Simulation summary

non-crystalline InGaZnO₄, Zn atom (neighbours O at 1.89, 2.01 and 2.10 Å; H at 1.66 Å; nearest metal Ga at 3.02 Å; 1.66 Å from the defect) at an O vacancy holding one H (charge -1; as H on metal; the missing O was bonded to 1 Ga and 2 Zn; nearest metals Ga at 1.8 Å, Zn at 2.1 Å, In at 2.5 Å, Zn at 3.0 Å and Zn at 3.4 Å); HSE06 on r²SCAN geometries (remark: such values missed their lab check; a learned potential made the glass; metals trap two of the electrons, and in HSE06 such forms are almost never as stable as charge +1; includes a lasting rearrangement of the glass); C_Q (e²qQ/h) of ⁶⁷Zn -23.1 MHz; EFG tensor asymmetry 0.68